Relaxed structures from a DFT study of the reaction Ru(MeCp)2* → Ru(cyclo[C(CH2)CHCHCHCH])(MeCp)* + H* on Ru(0001) precovered with 10.1 H per nm²

They can include metastable forms and reference structures, such as a clean host or a free molecule. Learned potentials proposed many of the starting structures, and made any amorphous part.

A slab (H16Ru100), relaxed in rev-vdW-DF2 with the first 50 atoms held:
116
Lattice="13.5531 0 0 -6.7765 11.7373 0 0 0 27.5" pbc="T T F"
Ru 0 1.565 6
Ru 2.711 1.565 6
Ru 5.421 1.565 6
Ru 8.132 1.565 6
Ru 10.842 1.565 6
Ru -1.355 3.912 6
Ru 1.355 3.912 6
Ru 4.066 3.912 6
Ru 6.777 3.912 6
Ru 9.487 3.912 6
Ru -2.711 6.26 6
Ru 0 6.26 6
Ru 2.711 6.26 6
Ru 5.421 6.26 6
Ru 8.132 6.26 6
Ru -4.066 8.607 6
Ru -1.355 8.607 6
Ru 1.355 8.607 6
Ru 4.066 8.607 6
Ru 6.776 8.607 6
Ru -5.421 10.955 6
Ru -2.711 10.955 6
Ru 0 10.955 6
Ru 2.711 10.955 6
Ru 5.421 10.955 6
Ru 1.355 0.782 8.138
Ru 4.066 0.782 8.138
Ru 6.777 0.782 8.138
Ru 9.487 0.782 8.138
Ru 12.198 0.782 8.138
Ru 0 3.13 8.138
Ru 2.711 3.13 8.138
Ru 5.421 3.13 8.138
Ru 8.132 3.13 8.138
Ru 10.843 3.13 8.138
Ru -1.355 5.477 8.138
Ru 1.355 5.477 8.138
Ru 4.066 5.477 8.138
Ru 6.777 5.477 8.138
Ru 9.487 5.477 8.138
Ru -2.711 7.825 8.138
Ru 0 7.825 8.138
Ru 2.711 7.825 8.138
Ru 5.421 7.825 8.138
Ru 8.132 7.825 8.138
Ru -4.066 10.172 8.138
Ru -1.355 10.172 8.138
Ru 1.355 10.172 8.138
Ru 4.066 10.172 8.138
Ru 6.777 10.172 8.138
Ru 0 1.563 10.255
Ru 2.714 1.563 10.256
Ru 5.421 1.568 10.262
Ru 8.132 1.567 10.256
Ru 10.842 1.568 10.264
Ru -1.356 3.909 10.269
Ru 1.358 3.916 10.26
Ru 4.069 3.908 10.268
Ru 6.782 3.914 10.261
Ru 9.483 3.916 10.263
Ru -2.711 6.258 10.258
Ru -0.001 6.261 10.273
Ru 2.715 6.257 10.266
Ru 5.424 6.258 10.258
Ru 8.134 6.254 10.26
Ru -4.069 8.608 10.264
Ru -1.356 8.608 10.261
Ru 1.359 8.604 10.267
Ru 4.07 8.607 10.266
Ru 6.782 8.605 10.264
Ru -5.42 10.957 10.268
Ru -2.705 10.951 10.267
Ru -0.002 10.957 10.262
Ru 2.711 10.954 10.274
Ru 5.42 10.951 10.265
Ru 8.132 3.137 12.321
Ru 5.459 3.151 12.346
Ru 10.804 3.154 12.348
Ru 6.785 5.473 12.322
Ru 9.483 5.473 12.322
Ru 8.135 7.784 12.344
Ru 1.356 0.81 12.36
Ru 4.067 0.801 12.39
Ru 6.789 0.792 12.359
Ru 9.479 0.812 12.363
Ru 12.196 0.803 12.39
Ru 0.007 3.127 12.364
Ru 2.704 3.127 12.365
Ru -1.387 5.469 12.365
Ru 1.355 5.462 12.39
Ru 4.107 5.471 12.365
Ru -2.711 7.81 12.36
Ru 2.698 7.832 12.393
Ru 5.441 7.797 12.364
Ru -0.002 7.851 12.367
Ru 6.779 10.146 12.394
Ru -4.066 10.151 12.393
Ru -1.322 10.154 12.369
Ru 1.332 10.161 12.369
Ru 4.062 10.173 12.391
H -0.002 0.019 13.406
H 2.714 0.018 13.41
H 5.432 0.02 13.408
H 8.114 0.044 13.422
H 10.843 0.029 13.417
H 4.073 2.351 13.416
H 12.187 2.356 13.414
H -0.007 4.675 13.419
H 2.721 4.676 13.415
H -1.404 7.031 13.425
H 4.108 7.015 13.424
H 1.352 7.052 13.423
H -2.713 9.371 13.418
H 2.693 9.386 13.433
H 5.44 9.376 13.425
H 8.133 9.365 13.427
